{"compound": "gaseous Ca(OH)", "system": "name: hydroxocalcium", "method": "binary-encounter-Bethe (BEB) theory on Hartree-Fock orbitals with an ωB97M-V threshold", "remark": "this method missed its lab check", "total electron ionization (EI) cross-section maximum [Å²]": 6.70}
{"compound": "initially bare TiN(100) with 5.6 O_N substitutions per nm²", "system": "recoil ejection of TiO2 from the surface, outward-normal kick to the whole TiO2 group incl. shared ligands, 3 Ti-N and 8 O-Ti bonds to the surface, Ti 0.27 Å below the highest atom, 0.71 nm² cell, 0 K, one trajectory, 17.42 eV recoil", "method": "r2SCAN molecular dynamics", "restoring force on the TiO2 group at t = 79.86 fs [eV/Å]": 3.01, "restoring force on the TiO2 group at t = 99.89 fs [eV/Å]": 0.37, "restoring force on the TiO2 group at t = 122.47 fs [eV/Å]": 0.56}
{"compound": "hydroxylated m-ZrO2(001) with 7.5 bridging OH per nm²", "system": "reaction O-H* + ZnEt2 → O-ZnEt* + C2H6 (first ligand exchange), lateral cell size 1.07 nm²", "method": "r2SCAN+rVV10", "remark": "this method missed its lab check on barriers", "barrier height ΔE‡ referenced to the adsorbed reactant state [eV]": 0.54, "saddle-point energy relative to the reactant asymptote [eV]": -0.63, "reverse activation barrier E_a,r with respect to the adsorbed products [eV]": 1.63, "largest energy rise from any state to any later state along the reaction coordinate, including product desorption [eV]": 0.54}
{"compound": "sinoite (Si2N2O)", "system": "Cr atom occupying a Si lattice site, charge 0, spin 1, about C1 symmetry, nucleus: O with 1 Si at 1.63 Å and 1 Cr at 1.73 Å, 1.73 Å from the atom with the most spin", "method": "HSE06", "¹⁷O hyperfine coupling (A_xx + A_yy + A_zz)/3 [MHz]": 3.69, "uniaxial hyperfine constant b of the oxygen-17 nucleus (A∥ = a + 2b) [MHz]": 2.15, "oxygen-17 quadrupole coupling constant (QCC) [MHz]": -3.63, "EFG asymmetry parameter η": 0.20, "N↑ − N↓ in the atom's Voronoi cell [electrons]": 0.015, "atomic s spin population ρ_s (PAW sphere) [electrons]": -0.001}
{"compound": "shorted capacitor of polar (Pca21) Hf0.5Zr0.5O2 (001) on Ti-ended TiN(111) and under Nb-ended NbN(111)", "system": "8 cation planes thick, ordered alloy, rock-salt TiN and rock-salt NbN strained to fit the film, abrupt single-domain model, polarization counted from cubic fluorite", "method": "RPBE on r2SCAN+rVV10 geometries", "remark": "not checked against measurements; an electrode reconstructed; a band edge may be pinned at the Fermi level; electrons in the film probably pin an interface's barrier; such voltages were far off in lab checks, mostly with the wrong sign", "built-in bias V_bi (TE minus BE electron barrier, D = 0) [V]": 0.05}
{"compound": "transition state for gas-phase ligand exchange between Mo(C2H5)Cl3 and Zn(C2H5)2 to give Mo(C2H5)2Cl2 and Zn(C2H5)Cl", "system": "triplet pathway", "method": "ωB97X-D3(BJ)", "breaking molybdenum–chlorine bond distance [Å]": 2.37, "Mayer bond order (MBO) of the Mo–Cl bond being broken": 0.89, "breaking zinc–carbon bond distance [Å]": 2.05, "Mayer bond order (MBO) of the Zn–C bond being broken": 0.68, "forming Mo–C bond length [Å]": 2.55, "Mayer bond order of the developing molybdenum–carbon bond": 0.34}
{"compound": "Cu2O", "space_group": "#224", "system": "complex of a N atom occupying an O lattice site and the H interstitial, charge 0, Cs symmetry, local vibrational mode: the 4th highest of 5, in a phonon gap", "method": "r2SCAN", "remark": "the structure may be metastable in r2SCAN", "angle between ⟨110⟩ and the displacement of the defect N atom [°]": 2}
{"compound": "h-BN-like bulk Al0.67Sc0.33N (layers kept flat) with 2.08% cation-site Hf and 2.08% anion-site C substitution", "system": "relaxed lattice parameters and positions (zero stress), one Al31Sc16HfCN47 SQS, no configurational averaging", "method": "r2SCAN+rVV10", "V per cation [Å^3]": 22.06, "unit-cell c/a ratio": 1.251}
{"compound": "uncovered (110) face of molybdenum", "system": "loss peak (mostly the antisymmetric deformation of CH3 bonded to N) in the infrared difference spectrum (after less before, reacting groups only, field normal to the surface, 20 cm-1 line width) of the step NMe2* → MeN=CH2* + H* (earlier: NMe2 is adsorbed alone), A_cell = 1.1 nm²", "method": "r2SCAN+rVV10", "remark": "such values missed their lab check in r2SCAN+rVV10; the product may have lower forms", "harmonic frequency ω [1/cm]": 1478}
{"compound": "gas-phase dissociative ionization e⁻ + Zn(NMe2) → Zn + NMe2⁺ (rearranged) + 2 e⁻", "method": "B2GP-PLYP-D3(BJ)//ωB97X-D3(BJ)", "remark": "not checked against measurements", "E_th (thermochemical, 0 K) [eV]": 6.16}
{"compound": "bare β-Mo2N(001)", "system": "ordered monolayer of the thiol C6H6S (R-SH → RS* + ½ H2, R = phenyl), 3.69 molecules per nm², 2 per cell", "method": "optB88-vdW on rev-vdW-DF2 geometries", "remark": "not checked against measurements; r2SCAN+rVV10's magnetism here may be an artefact; the uncoated surface has a lower, rebuilt form; a ring has leant over, and binds through its carbons", "reaction energy per molecule relative to the uncoated surface and gas-phase molecules (negative = favorable) [eV]": -2.52}
{"compound": "gas-phase insertion reaction of SiF2 with Ta(CH3)3Cl2 giving Ta(SiClF2)(CH3)3Cl", "method": "collision-limit rate theory on PW6B95-D3(BJ)//ωB97X-D3(BJ)", "remark": "the same calculation in ωB97M-V missed its lab check on rates; no saddle was found, and the real rate may be far lower; may be far slower at low pressure", "log10 k_∞ at 100 °C (upper limit, k_∞ in cm³ molecule⁻¹ s⁻¹)": -9.5, "log10 k_∞ at 200 °C (upper limit, k_∞ in cm³ molecule⁻¹ s⁻¹)": -9.5, "log10 k_∞ at 300 °C (upper limit, k_∞ in cm³ molecule⁻¹ s⁻¹)": -9.4, "log10 k_∞ at 400 °C (upper limit, k_∞ in cm³ molecule⁻¹ s⁻¹)": -9.5}
{"compound": "interstitial H in the near-interface region of the HfO2/In-terminated InAs(001) system", "system": "4.7 Å into the amorphous HfO2 from interface 2, the lower cation-terminated (001) face of InAs against HfO2, bonded to 1 O at charge +1, bonded to 2 Hf at charge -1", "method": "TASK", "remark": "one site in one model; the same calculation in HSE06 missed its lab check", "spacing of the (q/q−1) and (q+1/q) charge transition levels, U_eff = ε(q/q−1) − ε(q+1/q), at q = 0 [eV]": -3.97}
{"compound": "Co-substituted wurtzite ZnO (16.7% cation-site substitution)", "system": "relaxed lattice parameters and positions (zero stress), one Zn40Co8O48 SQS, no configurational averaging", "method": "HSE06", "remark": "not checked against measurements; an electronic state is unsure", "open-circuit longitudinal sound velocity along the c axis [km s⁻¹]": 6.44}
{"compound": "an As vacancy near the interface of Al2O3 on In0.5Ga0.5As(110)", "system": "0.6 Å into the In0.5Ga0.5As from interface 1, the upper (110) face of In0.5Ga0.5As against Al2O3, at a site bonded to 1 Al + 2 Ga + 1 In", "method": "TASK", "remark": "one site in one model; one charge is only metastable; the same calculation in HSE06 missed its lab check", "+3/+2 trap level above the In0.5Ga0.5As valence band edge [eV]": -0.40, "+3/+1 trap level above the In0.5Ga0.5As valence band edge [eV]": -0.54, "+2/+1 trap level above the In0.5Ga0.5As valence band edge [eV]": -0.67}
{"compound": "HfO2", "space_group": "#29", "system": "Ti atom occupying a Hf lattice site, charge -2, spin 1, about C1 symmetry, nucleus: O with 3 Hf at 2.03 to 2.14 Å, 3.55 Å from the atom with the most spin", "method": "HSE06", "remark": "the electron may be partly the host's own", "p-projected spin magnetization within the atom's PAW sphere [electrons]": 0.004}
{"compound": "Si-N bond breaking in silicon nitride (modeled by the cluster SiF3-N(SiH3)2) by H2O with assistance from F⁻ in aqueous solution", "system": "extra explicit waters: 3, etchant: 1 M, mechanism: associative", "method": "ωB97M-V/SMD//B3LYP-D4", "remark": "this method missed its lab check; another of the molecules may react from a side branch more easily; ωB97M-V's Si-N barriers are far below those from measured etch rates", "Gibbs energy of activation at 25 °C taken as the largest increase from the reactants or any preceding minimum [kJ/mol]": 63.8, "log₁₀(k_TST/s⁻¹) per bond (25 °C, [etchant] = 1 M)": 1.6, "decimal logarithm of the second-order Eyring rate coefficient per bond in dm³ mol⁻¹ s⁻¹ at 25 °C and infinite dilution": 7.8}
{"compound": "amorphous 1:4:1 indium-gallium-zinc oxide", "system": "O atom (bonded to 3 Ga; 2.84 Å from the defect) at an O vacancy holding one H (charge -1; as H on metal; the missing O was bonded to 1 In, 2 Ga and 1 Zn; nearest metals Ga at 1.7 Å, Zn at 2.1 Å, In at 2.3 Å, Ga at 2.6 Å and Ga at 3.4 Å)", "method": "HSE06 on r2SCAN geometries", "remark": "such values missed their lab check; a learned potential made the glass; metals trap two of the electrons, and in HSE06 such forms are almost never as stable as charge +1; includes a lasting rearrangement of the glass", "oxygen-17 quadrupolar coupling C_Q [MHz]": 5.68}
{"compound": "regular Si–O bond near the interface between amorphous SiO2 and amorphous Y2O3 on top of it", "system": "0.7 Å into the amorphous SiO2 from interface 1, total charge 0, reaction: Si-O + H2 → Si-H + H-O", "method": "HISS", "remark": "one path at one site in one model; may include a change elsewhere in the stack; not checked against measurements", "energy of the initial state with respect to the neutral site plus free H2 [eV]": 0.41, "apparent activation energy relative to the separated neutral site and gas-phase H2 [eV]": 1.88, "FS energy referenced to the separated reactants, neutral site and gas-phase H2 [eV]": 0.25}
{"compound": "hydroxylated anatase TiO2(001) (4.7 terminal OH nm⁻²)", "system": "reaction O-H* + MoO2Cl2 → O-MoO2Cl* + HCl (first ligand exchange), lateral cell area of 1.28 nm²", "method": "RPBE//r2SCAN+rVV10", "remark": "r2SCAN+rVV10 missed its lab check on barriers; a more strongly bound state lies off this path; the path ends above the lowest product, and the step's own rise may be far lower", "overall barrier height, largest energy difference between any state and a later, higher one, counting desorption [eV]": 0.64}
{"compound": "aqueous-phase reaction of H3PO4, aided by H3O⁺, with the silicon nitride model compound Si(OH)F2-NHSiH3 to break the Si–N bond", "system": "microsolvated by 3 additional H2O, c(preassociated etchant) = 1 mol/L, associative path", "method": "PBE0-D3(BJ)/SMD//B3LYP-D4", "remark": "this method missed its lab check", "ΔG_RC relative to isolated reactants (T = 25 °C) [kJ/mol]": 24.5, "activation free energy from the separated reactants to the first transition state (Si–O bond formation) at 25 °C [kJ/mol]": 54.5, "free-energy difference at 25 °C (first intermediate, an adduct, minus separated reactants) [kJ/mol]": 32.9, "ΔG of TS2 vs. separated reactants (H transfer, 25 °C) [kJ/mol]": 41.1, "Gibbs energy ΔG of the 2nd intermediate (addition complex) relative to the infinitely separated reactants at 25 °C [kJ/mol]": -0.3, "free energy of the product complex with respect to the isolated reactants at 25 °C [kJ/mol]": -41.1}
{"compound": "pristine MgO (100) facet", "system": "C atom (bonded to H, O and 2 C) of intact adsorbed AlMe2(OiPr), adsorbed at a surface density of 0.71 × 10¹⁴ per cm²", "method": "HSE06 ΔSCF on r2SCAN+rVV10 geometries", "remark": "its lab check passed, but had no case like this", "C 1s core-level binding energy (CLBE, from the surface's pre-adsorption vacuum level, aligned to one measured peak) [eV]": 290.98}
{"compound": "a single Co adatom at a close-packed step of Nb(110)", "method": "transition-state theory on PBEsol", "remark": "the same calculation in r2SCAN+rVV10 missed its lab check on barriers; functionals disagree on its spin", "terrace hopping rate per path at 25 °C [s⁻¹]": 220000, "terrace hopping rate per path at 100 °C [s⁻¹]": 5.5e+06, "terrace hopping rate per path at 250 °C [s⁻¹]": 2.2e+08, "terrace hopping rate per path at 400 °C [s⁻¹]": 1.7e+09}
{"compound": "gas-phase ligand-exchange reaction NbH2F3 + AlH3 → NbH3F2 + AlH2F", "method": "transition-state theory with Eckart tunneling on PBE0-D3(BJ)//ωB97X-D3(BJ)", "remark": "not checked against measurements; in ωB97M-V at 300 °C it's limited by collisions, so only an upper bound; overstated, as the saddle lies below the reactants", "base-10 logarithm of the limiting high-pressure rate constant k_∞ in cm³ molecule⁻¹ s⁻¹ at 100 °C": -9.4, "base-10 logarithm of the limiting high-pressure rate constant k_∞ in cm³ molecule⁻¹ s⁻¹ at 200 °C": -9.3, "base-10 logarithm of the limiting high-pressure rate constant k_∞ in cm³ molecule⁻¹ s⁻¹ at 300 °C": -9.3, "base-10 logarithm of the limiting high-pressure rate constant k_∞ in cm³ molecule⁻¹ s⁻¹ at 400 °C": -9.2}
{"compound": "SiH3(NMe2) adsorbed on fluorinated wurtzite ZnO(0001), with 5.6 bridging F per nm²", "system": "associative (non-dissociative) adsorption at 0.92 nm⁻²", "method": "RPBE-D3//r2SCAN+rVV10", "remark": "not checked against measurements; the slab has an unscreened polarization field; a bond of the surface opens", "adsorption energy (negative if bound) [eV]": -1.57}
{"compound": "interstitial H near the pseudomorphic Al0.5Ga0.5N/GaN(0001) interface", "system": "site in GaN, distance to interface 1 = 2.7 Å, GaN(0001) of Ga polarity next to Al0.5Ga0.5N, q = +1: bound to 1 N, q = -1: bound to 3 Ga", "method": "HISS", "remark": "one site in one model; its depth differs with its charge; the same calculation in HSE06 missed its lab check", "spacing of the (q/q−1) and (q+1/q) charge transition levels, U_eff = ε(q/q−1) − ε(q+1/q), at q = 0 [eV]": -1.91}
{"compound": "C on O's site with added H near the interface of amorphous Al2O3 on amorphous InGaZn4O7", "system": "1.9 Å into the amorphous InGaZn4O7 from interface 1", "method": "r2SCAN", "remark": "one site in one model; the passivant doesn't stay bonded at the defect; this method missed its lab check", "relaxed O-H bond length, charge +7 [Å]": 0.977, "harmonic O–H stretching wavenumber in charge state +7 [1/cm]": 3467, "anharmonic O-H stretch LVM frequency, charge state +7 [1/cm]": 3205, "harmonic O–deuterium stretch wavenumber, q = +7 [1/cm]": 2524, "O-D stretch frequency including anharmonicity, defect charge +7 [1/cm]": 2386}
{"compound": "wurtzite AlN", "space_group": "P63mc", "system": "Ca on Al's site next to a vacancy of N, net spin 1 μB at charge +1 and 0 μB at charge 0", "method": "HISS", "remark": "such values missed their lab check", "E_em^vert (e⁻ capture, initial q = +1) [eV]": 2.96, "vertical absorption energy for exciting an electron from the defect at charge 0 to the conduction band [eV]": 5.64, "classical (Franck-Condon) emission energy for radiative hole capture at charge 0 [eV]": 0.98, "vertical absorption energy for exciting a valence band electron to the defect at charge +1 [eV]": 3.66}
{"compound": "Mn/Rh(100), single adatom at a close-packed step", "method": "PBEsol", "remark": "the same calculation in r2SCAN+rVV10 missed its lab check on barriers", "energy barrier for adatom hops across the upper terrace [eV]": 0.726, "barrier to adatom hopping along the ascending step edge, on the lower terrace side [eV]": 0.535, "E_a for step descent by hopping (initial state at the upper step edge) [eV]": 1.116, "excess energy of the hop-down transition state over the terrace-hop transition state [eV]": 0.479, "exchange barrier for interlayer transport down the step, measured from the upper-edge site [eV]": 1.147, "Ehrlich–Schwoebel barrier for exchange (step-descent saddle energy minus terrace saddle energy) [eV]": 0.510}
{"compound": "ordered Hf0.5Zr0.5O2", "space_group": "#7", "system": "complex of an Al atom occupying a Zr lattice site and an Y atom occupying a Hf lattice site, ordered alloy, lowest-energy configuration for each charge state", "method": "HSE06", "remark": "not checked against measurements", "lowest diagonal component of the elastic dipole tensor in its principal axes, for charge state -2 and a Fermi level at the valence band edge (positive if it swells the crystal) [eV]": 1.6, "middle eigenvalue of the elastic dipole tensor, charge state -2, E_F at the valence band maximum (positive for lattice expansion) [eV]": 3.5, "P_1 in the -2 charge state for E_F = E_v (elastic dipole principal values ordered P_1 ≥ P_2 ≥ P_3, positive for dilatation of the crystal) [eV]": 16.2}
{"compound": "Pt(acac)2(ad) → Pt(CH3C(O)CHC(CH2)O)(acac)(ad) + H(ad) on the (111) face of platinum", "system": "acac: acetylacetonate", "method": "rev-vdW-DF2", "remark": "this method puts whole depositions too far uphill", "reaction energy at infinite separation of the adsorbed species [eV]": -0.35}
{"compound": "wurtzite GaN", "space_group": "P63mc", "system": "interstitial N next to interstitial N, charge 0, C1 symmetry, local vibrational mode: the 3rd highest of 7 found about its light atoms", "method": "RPBE at r2SCAN's lattice", "harmonic frequency ω [1/cm]": 974}